Simulation summary

At the r2SCAN+rVV10 on r2SCAN geometries level, one impact of a neutral 25 eV C atom on clean β-Si3N4 (0001) surface after reconstruction (normal incidence, impact line 1.78 Å from a N atom 0.8 Å below the top and 0.46 Å from a Si atom 1.9 Å below the top, slab at 0 K, at peak force on the projectile) (remark: not checked against measurements; one trajectory, not a mean) shows a potential energy relative to the slab at rest and the projectile at infinity of 16.25 eV.
According to DFT-r2SCAN, one impact of a neutral 25 eV Ar atom on α-quartz SiO2(0001) with 9.7 geminal silanols per nm² after 6.3 OH per nm² were exchanged for Cl (normal incidence aimed 1.52 Å from Cl and 1.33 Å from O, these being 0.7 Å above and 2.2 Å below the top respectively, slab at 0 K, at F_max on the projectile) (remark: not checked against measurements; one trajectory, not a mean) has a potential energy relative to the slab at rest and the projectile at infinity of 10.15 eV.
At the RPBE on r2SCAN geometries level, one impact of a neutral 25 eV Ar atom on OH-terminated α-Al2O3(0001) with 15.3 bridging OH per nm² (incident at 0° to the surface normal, trajectory 1.44 Å from H (height 0.8 Å above the top) and 0.95 Å from a top-level O, 0 K slab, snapshot at peak projectile force) (remark: not checked against measurements; one trajectory, not a mean) shows a potential energy relative to the slab at rest and the projectile at infinity of 8.02 eV.